DFT results

We ran DD-PBE0 on HSE06 geometries on a vacancy of P next to interstitial H in zinc-blende InP in F-43m (charge +1, spin 1/2, about Cs symmetry, nucleus: In with 4 P at 2.56 to 2.57 Å, 4.26 Å from the atom with the most spin) (remark: this charge is never the stable one; the isotropic part lacks core polarization) and found that its ¹¹⁵In isotropic hyperfine constant is 122 MHz and its b(¹¹⁵In) (A∥ = a + 2b) is 5.79 MHz.
We ran DD-PBE0 on HSE06 geometries on the nitrogen–magnesium complex (NO–MgIn) in cubic indium sesquioxide (charge +2, spin 1, on the In site with 6 O at a mean 2.19 Å, about C1 symmetry, nucleus: In with 5 O at 2.09 to 2.19 Å and 1 N at 2.55 Å, 2.55 Å from the atom with the most spin) (remark: the isotropic part lacks core polarization) and found that its ¹¹⁵In isotropic hyperfine constant is -21.5 MHz and its b(¹¹⁵In) (A∥ = a + 2b) is 5.99 MHz.
When the vacancy–nitrogen complex (VIn–NO) in indium gallium zinc oxide in P2/m, #10 (Ga and Zn ordered in rows, charge -1, spin 1/2, on the In site with 6 O at a mean 2.19 Å and the O site with 1 Ga and 3 In at a mean 2.15 Å, about C1 symmetry, nucleus: In with 6 O at 2.08 to 2.31 Å, 3.11 Å from the atom with the most spin) is calculated with r2SCAN on HSE06 geometries (remark: this charge is never the stable one; the isotropic part lacks core polarization), the ¹¹⁵In isotropic hyperfine constant is 11.7 MHz and the b(¹¹⁵In) (A∥ = a + 2b) is 1.81 MHz.